reaction Co(tmeda)Cl2* + Si* → Co(tmeda)Cl* + SiCl* on Si-terminated CoSi2(111), tmeda: tetramethylethylenediamine / rev-vdW-DF2 (remark: this method puts whole depositions too far uphill) / Δ_rE for separately adsorbed species -1.22 eV
reaction AlH(Cp)* → AlH* + (Cp)* on Al-terminated Al3Ta(110) / optB88-vdW//rev-vdW-DF2 (remark: this method puts whole depositions too far uphill) / Δ_rE for separately adsorbed species 0.52 eV
α-cristobalite SiO2(101) surface with a single-silanol density of 4.9 nm⁻², reaction O-H* + RuO4 → O-RuO3(OH)*, 1.63 nm² of surface per supercell / optB88-vdW//r2SCAN+rVV10 (remark: not checked against measurements) / E(adsorbed products) − E(separated reactants) 0.48 eV
amorphous Si3N4 with 4.3×10¹⁴ cm⁻² NH2 and 4.3×10¹⁴ cm⁻² NH, reaction [C2H3O2]* + HfCp(OMe)3 → OMe* + [C2H3O2]Hf(C5H5)(OMe)2 (HfCp(OMe)3 = (cyclopentadienyl)trimethoxohafnium) at a full inhibitor layer of acetic acid (bound by AcOH + NH2* → C2H3O2* + NH3; 4.3 per nm²), 1.16 nm² of surface per supercell / ωB97M-V//r2SCAN+rVV10 (remark: not checked against measurements; its edge-sharing tetrahedra may be unusually reactive; one patch of a glass that a learned potential made; the slab has a lower form) / E(separated products) − E(separated reactants) -0.36 eV
the reaction N(CH3)2* + CH3OH* → HN(CH3)2* + CH3O* on Mo(111) / optB88-vdW//rev-vdW-DF2 (remark: not checked against measurements) / Δ_rE for separately adsorbed species -0.57 eV
CHCC* → CH* + C2* on Al/Ir-terminated IrAl(110) / rev-vdW-DF2 (remark: not checked against measurements) / Δ_rE for separately adsorbed species -0.23 eV
cyclo[CCHCHCHCHCH]* + * → cyclo[CCCHCHCHCH]* + H* over Ru(0001) / r2SCAN+rVV10//rev-vdW-DF2 (remark: not checked against measurements) / Δ_rE for separately adsorbed species 0.50 eV
Si(100)-(2×1), with one H on each dimer atom, reaction MoOCl4 → MoOCl3* + Cl* (opening one of the surface's Si-Si bonds), 1.18 nm² cell / r2SCAN+rVV10 (remark: not checked against measurements; the path was followed in a higher electronic state) / E(adsorbed products) − E(separated reactants) -1.65 eV
clean Cu(111) surface, reaction [C5H7O2]* + Hf(NMe2)4 → NMe2* + [C5H7O2]Hf(NMe2)3* (Hf(NMe2)4 = tetrakis(dimethylamido)hafnium) at a full inhibitor layer of acetylacetone (enol) (bound by Hacac → C5H7O2* + ½ H2; 2.7 per nm²), 1.48 nm² of surface per supercell / r2SCAN+rVV10 (remark: not checked against measurements; a product has no bond to the surface, and might desorb) / E(adsorbed products) − E(separated reactants) -1.71 eV
the reaction AlH3Cl* → AlH2Cl* + H* on Al/Ni-terminated NiAl(110) / rev-vdW-DF2 (remark: this method puts whole depositions too far uphill) / Δ_rE for separately adsorbed species -0.11 eV
Ge-terminated Si(001)-(2×1), clean apart from the reaction site, with Ge as the top atomic layer, reaction Si2H5* → SiH2* + SiH3* (decomposition of an adsorbed fragment; the group's SiH3 moves to a surface Ge atom that is three or more bonds from its site, and its Si atom bonds to a surface Ge atom that is two bonds from its site) at the two atoms of one dimer (Ge-Si2H5 and Ge-H), slab model with a 2.36 nm² lateral cell / r2SCAN+rVV10 (remark: not checked against measurements) / ΔE_r to the product at the lowest-energy site found -0.50 eV
*CF3C(O)O → *CF2C(O)O + *F over Rh(211) / RPBE//rev-vdW-DF2 (remark: not checked against measurements) / Δ_rE for separately adsorbed species 0.43 eV
a-HfO2 (6.7 OH/nm²), reaction Hf(NMe2)4 → HfC8H24N4(H)* (in which the surface's O-H bond parts, with what it took from the surface in brackets; Hf(NMe2)4 = tetrakis(dimethylamido)hafnium) at a full inhibitor layer of trimethoxy(propyl)silane (bound by Si(nPr)(OMe)3 + H* → SiC5H13O2* + CH4O; 2.5 per nm²), 1.19 nm² of surface per supercell / HSE06-D3(BJ)//r2SCAN+rVV10 (remark: not checked against measurements; one patch of a glass that a learned potential made) / E(adsorbed products) − E(separated reactants) 0.15 eV
clean W(110) surface, reaction AlMe2(OiPr) → AlC4H10O* + CH3* (AlMe2(OiPr) = isopropoxodimethylaluminium) at a full inhibitor layer of acetylacetone (enol) (bound by Hacac → C5H7O2* + ½ H2; 2.7 per nm²), less one molecule per cell,, 1.48 nm² of surface per supercell / optB88-vdW//r2SCAN+rVV10 (remark: not checked against measurements) / E(adsorbed products) − E(separated reactants) -2.49 eV
SiIN(C(CH3)(NCH3))(CH3)* → SiN(C(CH3)(NCH3))(CH3)* + I* on the Ru/Si-terminated (110) surface of CsCl-type RuSi / optB88-vdW//rev-vdW-DF2 (remark: not checked against measurements) / Δ_rE for separately adsorbed species 0.22 eV
the reaction C2H4* → 2 CH2* on Ni(111) / rev-vdW-DF2 (remark: not checked against measurements) / Δ_rE for separately adsorbed species 0.41 eV